ThSi2-type GdSi2: calculated and measured properties

Density
- measured: 6.19 g/cm³ (tetragonal)
- calculated, DFT (r2SCAN): 6.08 g/cm³